| compound | space group | functional | remark | highest Γ-point phonon frequency [1/cm] |
|---|---|---|---|---|
| SnAg$_{2}$Ca | Pmmn | PET-OMat-S (machine-learned potential) | doubtful: it relaxed to a cell whose proportions differ from the given one's by over 8%; without LO-TO splitting | 171 |
| ZrIn$_{2}$Cl$_{6}$ | C2/m | PBEsol | without LO-TO splitting | 324 |
| ordered Mg$_{0.75}$Zn$_{0.25}$Ga | Immm | PBEsol | without LO-TO splitting | 260 |
| Zn$_{4}$CdSe$_{2}$Te$_{3}$ | R3m | PBEsol | without LO-TO splitting | 223 |
| La2Hf2O5Se2 | I4/mmm | PBEsol | without LO-TO splitting | 849 |
| Pt$_{5}$B$_{2}$ | C2/c | PET-OMat-S (machine-learned potential) | without LO-TO splitting | 608 |
| V2Ir3Zn | P4/mmm | PBEsol | without LO-TO splitting | 303 |
| Bi$_{2}$SO$_{6}$ | C2/c | PBEsol | without LO-TO splitting | 1096 |
| BeSr$_{3}$N$_{2}$O | P4/mmm | MACE-MPA-0 (machine-learned potential) | without LO-TO splitting | 1218 |
| Ag$_{2}$SrTe$_{2}$ | C2/c | PBEsol | without LO-TO splitting | 182 |
| Cr$_{4}$Mo | I4/m | PBEsol | without LO-TO splitting | 328 |
| ZrWGe | Pnma | PBEsol | without LO-TO splitting | 279 |